* amorphous Ta₂O₅ surface bearing 4.7 OH groups per nm², reaction HfCp2Cl2 → HfC10H10Cl* + Cl* (HfCp2Cl2 = dichlorobis(cyclopentadienyl)hafnium), supercell area of 1.27 nm²: r2SCAN+rVV10 (remark: one patch of a glass that a learned potential made; the slab has a lower form) Bader charge of the reacting Ta atom at the transition state 3.00 e, Bader charge of the reacting O atom at the transition state -1.24 e, Bader charge of the reacting Hf atom at the transition state 2.28 e, Bader charge of the reacting Cl atom at the transition state -0.69 e
* OH-terminated α-cristobalite SiO₂(101), 4.9 single SiOH/nm², reaction O-TaCl4* + BH3 → O-TaHCl3* + BH2Cl (ligand swap with a co-reactant; following O-H* + TaCl5 → O-TaCl4* + HCl; the grafted Ta is bonded to one O and one OH of the surface), surface supercell of 1.63 nm²: r2SCAN+rVV10 (remark: the saddle may be that of another motion) Bader charge of the reacting Ta atom at the transition state 2.58 e, Bader charge of the reacting Cl atom at the transition state -0.72 e, Bader charge of the reacting B atom at the transition state 1.99 e, Bader charge of the reacting H atom at the transition state -0.38 e
* clean Ru(0001), reaction Ta(NMe2)5 → Ta(NMe2)4* + NMe2* (Ta(NMe2)5 = pentakis(dimethylamido)tantalum), supercell area of 1.01 nm²: r2SCAN+rVV10 (remark: crowded by its periodic images) Bader charge of the reacting Ta atom at the transition state 2.27 e, Bader charge of the reacting N atom at the transition state -1.07 e
* clean W(110), reaction TaCl5 → TaCl4* + Cl* at a full inhibitor layer of butanethiol (bound by BuSH → C4H9* + S* + ½ H2; 2.7 per nm²), supercell area of 1.48 nm²: r2SCAN+rVV10 (remark: the inhibitors move aside, over an unknown barrier) Bader charge of the reacting Ta atom at the transition state 1.98 e, Bader charge of the reacting Cl atom at the transition state -0.61 e